Simulation summary

| crystal | space group | system | method | remark | result |
|---|---|---|---|---|---|
| ordered BTa₀.₅Nb₀.₅O₄ | I4̄m2 | uniaxial strain ε = -1% along [110] | PBEsol | doubtful: the result may have an error that comes from the set-up or the analysis | electron effective mass m* 3.07 m0 |
| Li2TaNbO6 | C2/m | -1.2% uniaxial strain along [100] | PBE | - | calculated smallest valence-to-conduction band gap at the same k-point 3.760 eV |
| MgGa₂GeN₄ | I4̄ | - | PET-MAD-S 1.6 (machine-learned potential) | - | heat of formation -0.69 eV atom⁻¹ |
| W₂MoReS₈ | P3m1 | (112̄0) plane strained biaxially by -0.8% | PBE+D3(BJ) | - | electronic density of states near the Fermi level (within about 0.4 eV) 0.246 states/eV per atom; energy relative to the unstrained structure 1.183 meV atom⁻¹; avg. in-plane stress (+ = tension) -1.214 GPa |
| PbHfNP | - | sheet, strained -1.5% along both in-plane axes | PBE | - | calculated E_gap 0.00 eV |
| Co₃Au₃Sn₂ | P6̄m2 | - | PET-OMat-S (machine-learned potential) | - | Voigt–Reuss–Hill shear modulus 18.93 GPa; Young's modulus (Voigt–Reuss–Hill average) 53.72 GPa; elastic stiffness constant C11 115.7 GPa; elastic stiffness constant C12 104.7 GPa; elastic stiffness constant C13 97.94 GPa; elastic stiffness constant C33 177.3 GPa |
| ordered Cu₃Ta₀.₅Nb₀.₅Te₄ | P4̄2m | (110) plane strained biaxially by +1.6% | PBEsol | - | lattice parameter a 5.880 Å; lattice constant c 11.90 Å; ρ_calc 6.764 g/cm^3; average nearest-neighbor distance 2.591 Å; d_min(Nb–first shell) 2.641 Å; longest Nb bond length in the first coordination shell 2.983 Å |
| ordered Zr₀.₇₅Ti₀.₂₅O₂ | Amm2 | 12 GPa | LDA | doubtful | directionally averaged hole effective mass (harmonic mean) 1.686 m0 |